r²SCAN ΔSCF on r²SCAN+rVV10 geometries predicts that a surface O atom (bonded to Zr, and to Hf of the adsorbate; 0.6 Å above the adsorbate-free surface's top heavy atom) beside the adsorbed product of the step O-H* + O-Hf(NEtMe)3* → (O)2Hf(NEtMe)2* + HNEtMe (earlier: Hf(NEtMe)4 binds at O-H and loses NEtMe as HNEtMe) on OH-terminated m-ZrO₂(1̄11) (4.5 bridging OH nm⁻²) (surface coverage 0.75 nm⁻²) (remark: its lab check passed, but had no case like this; the product may have lower forms) has a core-level O 1s binding energy (from the vacuum level of the adsorbate-free surface, calibrated to one measured line) of 533.56 eV, a core-level O 1s binding-energy shift (relative to the substrate's own line) of -1.10 eV, an initial-state part of the O 1s shift (relative to the substrate's own line) of -1.15 eV and a final-state (screening) part of the O 1s shift (relative to the substrate's own line) of 0.05 eV. r²SCAN ΔSCF on r²SCAN+rVV10 geometries predicts that an O atom (in C5H5F3O2; bonded to H and C; donating an H bond to O) of reacted trifluoroacetylacetone (enol) (turned into C6H8F3O2 (with CH3 from the slab, on Si)) on α-cristobalite SiO2(101) with 2.4 OSiMe3 and 2.4 OH per nm² (coverage 0.61 per nm²) (remark: its lab check passed, but had no case like this; one of several forms of this termination; other products may be lower) has a core-level O 1s binding energy (from the vacuum level of the adsorbate-free surface, calibrated to one measured line) of 538.15 eV, a core-level O 1s binding-energy shift (relative to the substrate's own line) of 0.88 eV, an initial-state part of the O 1s shift (relative to the substrate's own line) of 0.56 eV and a final-state (screening) part of the O 1s shift (relative to the substrate's own line) of 0.32 eV. HSE06 ΔSCF on r²SCAN+rVV10 geometries gives a surface O atom (bonded to 3 La, and to Al of the adsorbate; 0.3 Å below the adsorbate-free surface's top heavy atom) beside the adsorbed product of the step O-AlCl2* + H2O → O-AlCl(OH)* + HCl (earlier: AlCl3 monomer binds at O-H and loses Cl as HCl) on hydroxylated hexagonal La₂O₃(0001) surface at a coverage of 10.0 OH nm⁻² (surface coverage 0.83 nm⁻²) (remark: its lab check passed, but had no case like this; one of several forms of this termination; the surface is metastable, as it has a lower form; the product may have lower forms; a little less sure, as it converged slowly) a core-level O 1s binding energy (from the vacuum level of the adsorbate-free surface, calibrated to one measured line) of 532.77 eV. r²SCAN ΔSCF on r²SCAN+rVV10 geometries predicts that a surface O atom (bonded to H and 2 Hf; donating an H bond to O; 0.3 Å below the adsorbate-free surface's top heavy atom) beside the adsorbed product of the step O-H* + (O)2HfCl2* → (O)3HfCl* + HCl (earlier: HfCl4 binds at O-H and loses Cl as HCl, then the grafted group loses Cl as HCl to another O-H) on OH-terminated m-HfO₂(001) (7.6 bridging OH nm⁻²) (surface coverage 0.95 nm⁻²) (remark: its lab check passed, but had no case like this; the product may have lower forms) has a core-level O 1s binding energy (from the vacuum level of the adsorbate-free surface, calibrated to one measured line) of 536.23 eV, a core-level O 1s binding-energy shift (relative to the substrate's own line) of 0.92 eV, an initial-state part of the O 1s shift (relative to the substrate's own line) of 0.14 eV and a final-state (screening) part of the O 1s shift (relative to the substrate's own line) of 0.78 eV.